Simulation summary

tetragonal Ti5Si4(101)/γ-AgI(110) stack by r2SCAN+rVV10 with HSE06 band edges (remark: this method failed a lab check: a barrier's change between two metals on one substrate) -> electron barrier height 0.633 eV, hole barrier height 1.64 eV
Mo(100)–ML GeSe interface by r2SCAN+rVV10 with HSE06 band edges (remark: the sheet didn't stay whole; this method failed a lab check: a barrier's change between two contacts, against spectra) -> electron barrier height 1.10 eV, hole barrier height 0.768 eV
Na(110) coating on YOF(0001) by r2SCAN+rVV10 with HSE06 band edges -> electron barrier height 1.42 eV
cubic LaRh2(100)/monoclinic As2Te3(001) stack by r2SCAN+rVV10 with HSE06 band edges (remark: this method failed a lab check: a barrier's change between two metals on one substrate) -> electron barrier height 0.288 eV, hole barrier height 0.377 eV
hexagonal LiPd(10-11)/orthorhombic YFeO3(110) stack by r2SCAN+rVV10 with HSE06 band edges (remark: this method failed a lab check: a barrier's change between two metals on one substrate) -> electron barrier height 0.913 eV, hole barrier height 2.72 eV
P63/mmc Hf(0001) on Fm-3m Be2C(111) by r2SCAN+rVV10 with HSE06 band edges (remark: this method failed a lab check: a barrier's change between two metals on one substrate) -> electron barrier height 1.34 eV, hole barrier height 0.570 eV
Imm2 Cu2SnTe3(101) on P-3m1 Ge2Sb2Te5(0001) by r2SCAN+rVV10 with HSE06 band edges (remark: this method failed a lab check: a barrier's change between two metals on one substrate) -> electron barrier height 0.237 eV, hole barrier height 0.0960 eV
Fm-3m LaS(100) on P21/c La2SiO5(010) by r2SCAN+rVV10 with HSE06 band edges (remark: this method failed a lab check: a barrier's change between two metals on one substrate) -> electron barrier height 1.37 eV, hole barrier height 4.87 eV
Os/Si(110) Schottky contact by r2SCAN with HSE06 band edges -> electron barrier height 0.267 eV, hole barrier height 0.852 eV; vs measured: Os on Si: Schottky barrier for electrons 0.7 eV (300 K, n-type)
ZrSi on AlSb(001) by r2SCAN with HSE06 band edges (remark: this method failed a lab check: a barrier's change between two contacts on one III–V crystal; this method failed a lab check: a barrier's change between two nitrides or other such compounds on Si or Ge) -> electron barrier height 0.964 eV, hole barrier height 0.607 eV
monoclinic TaSb2(001)/orthorhombic Bi2SiO5(100) stack by r2SCAN+rVV10 with HSE06 band edges (remark: this method failed a lab check: a barrier's change between two metals on one substrate) -> electron barrier height 1.21 eV, hole barrier height 2.53 eV
Fm-3m Cu(111) on P63/m Ba4Ta2O9(0001) by r2SCAN+rVV10 with HSE06 band edges (remark: this method failed a lab check: a barrier's change between two metals on one substrate) -> electron barrier height 4.76 eV, hole barrier height 0.844 eV
Al0.5Hf0.5O1.07N0.46 in contact with GaN by r2SCAN with hybrid band edges (remark: a learned potential made the glass; this method failed a lab check: barrier for electrons) -> electron injection barrier 1.47 eV
fcc Pd(110)/pyroxene-type BiGaO3(001) stack, coincidence cell 2 by r2SCAN+rVV10 with HSE06 band edges (remark: this method failed a lab check: a barrier's change between two metals on one substrate) -> electron barrier height 1.02 eV, hole barrier height 1.92 eV
fcc Cu(100)/spinel ZnAl2S4(100) stack by r2SCAN+rVV10 with HSE06 band edges (remark: this method failed a lab check: a barrier's change between two metals on one substrate) -> electron barrier height 1.06 eV, hole barrier height 2.35 eV
cubic LaS(100)/tetragonal CdSnP2(100) stack by r2SCAN+rVV10 with HSE06 band edges (remark: this method failed a lab check: a barrier's change between two metals on one substrate) -> electron barrier height 0.761 eV, hole barrier height 0.438 eV
Pt(111)–ML PdSe2 interface by r2SCAN+rVV10 with HSE06 band edges (remark: the sheet didn't stay whole; this method failed a lab check: a barrier's change between two contacts, against spectra) -> electron barrier height 1.03 eV, hole barrier height 1.22 eV
P21/m MoTe2(001) on I41/a HfGeO4(112) by r2SCAN+rVV10 with HSE06 band edges (remark: this method failed a lab check: a barrier's change between two metals on one substrate) -> electron barrier height 3.07 eV, hole barrier height 3.17 eV
Cmcm SrSn(010) on Cmc21 Sr2Nb2O7(010) by r2SCAN+rVV10 with HSE06 band edges (remark: this method failed a lab check: a barrier's change between two metals on one substrate) -> electron barrier height 0.0184 eV, hole barrier height 4.03 eV
LaSi/GaP(110) Schottky contact by r2SCAN with HSE06 band edges (remark: this method failed a lab check: a barrier's change between two contacts on one III–V crystal; this method failed a lab check: a barrier's change between two nitrides or other such compounds on Si or Ge) -> electron barrier height 1.26 eV, hole barrier height 0.972 eV
Pt(001) coating on anatase-structured TiO2(101) by r2SCAN+rVV10 with HSE06 band edges -> electron barrier height 0.591 eV; vs measured: Pt on TiO2 (rutile): Schottky barrier for electrons 0 eV (n-type, in hydrogen atmosphere)
Cr(110) coating on LiTaO3(10−10) by r2SCAN+rVV10 with HSE06 band edges -> electron barrier height 0.630 eV
fcc Pd(111)/rhombohedral MgB9N(0001) stack by r2SCAN+rVV10 with HSE06 band edges (remark: this method failed a lab check: a barrier's change between two metals on one substrate) -> electron barrier height 1.24 eV, hole barrier height 1.11 eV
L21 Co2FeAl(100)/cubic SrTiO3(100) stack, coincidence cell 2 by r2SCAN+rVV10 with HSE06 band edges (remark: this method failed a lab check: a barrier's change between two metals on one substrate) -> electron barrier height 0.648 eV, hole barrier height 2.69 eV
hexagonal Ti(10-10)/rhombohedral CuGaO2(01-12) stack by r2SCAN+rVV10 with HSE06 band edges (remark: this method failed a lab check: a barrier's change between two metals on one substrate) -> electron barrier height 1.15 eV, hole barrier height 1.29 eV
Co(0001)–ML MoSSe (Se side down) interface by r2SCAN+rVV10 with HSE06 band edges (remark: this method failed a lab check: a barrier's change between two contacts, against spectra) -> electron barrier height 0.813 eV, hole barrier height 1.13 eV
tetragonal Ta2B(101)/α-SrTa2O6(100) stack by r2SCAN+rVV10 with HSE06 band edges (remark: this method failed a lab check: a barrier's change between two metals on one substrate) -> electron barrier height 0.280 eV, hole barrier height 4.52 eV
β-Mo2N(100)/tetragonal La2O2Te(102) stack by r2SCAN+rVV10 with HSE06 band edges (remark: this method failed a lab check: a barrier's change between two metals on one substrate) -> electron barrier height 1.28 eV, hole barrier height 1.33 eV
hexagonal Cr2AlC(0001)/tetragonal TeO2(110) stack, coincidence cell 2 by r2SCAN+rVV10 with HSE06 band edges (remark: this method failed a lab check: a barrier's change between two metals on one substrate) -> electron barrier height 1.90 eV, hole barrier height 2.22 eV
Ni(001) coating on SnO2(110) by r2SCAN+rVV10 with HSE06 band edges -> electron barrier height -0.0196 eV
P-6m2 TaN(10-10) on Pnma YAlO3(100) by r2SCAN+rVV10 with HSE06 band edges (remark: this method failed a lab check: a barrier's change between two metals on one substrate) -> electron barrier height 4.02 eV, hole barrier height 3.34 eV
Fm-3m Ag(111) on P21/c BaO2H2(001) by r2SCAN+rVV10 with HSE06 band edges (remark: this method failed a lab check: a barrier's change between two metals on one substrate) -> electron barrier height 3.11 eV, hole barrier height 3.37 eV